## KNa5AlAs3 (#2)
r2SCAN meta-GGA results
Debye mean of the sound speeds: 2.69 km/s
highest sound speed in any direction: 4.86 km/s
lowest sound speed in any direction: 1.81 km/s
acoustic impedance of a polycrystal: 11.6 MRayl
least lattice thermal conductivity at 300 K by Cahill's model: 0.57 W/(m K)